Simulation summary

Pb₂SSe (space group I4₁/amd)
functional: AM05
mean atomic volume: 27.2 Å3/atom

Ir3Co (space group Pm-3m)
functional: HSE12s
remark: doubtful: a missing or small moment may come from starting with too little spin, or none
N(E) within ~0.2 eV of EF: 0.928 states/eV per atom
Fermi velocity averaged over the Fermi surface: 4.518 10⁵ m/s